[r²SCAN+rVV10] Bi3CaIn2 (space group C2/c, #15): maximum ρλ over the transport axes = 20.4 ×10⁻¹⁶ Ω m²